Simulation summary

[r2SCAN+U] Ni3Cr2Sb(PO4)6 (R3): Ni 3d partial density of states at the Fermi level per eV per Ni atom = 0.48, Cr 3d partial density of states at the Fermi level per eV per Cr atom = 0.094, Sb 5s partial density of states at the Fermi level per eV per Sb atom = 0.001, Sb 5p partial density of states at the Fermi level per eV per Sb atom = 0.00, P 3p partial density of states at the Fermi level per eV per P atom = 0.008, O 2p partial density of states at the Fermi level per eV per O atom = 0.22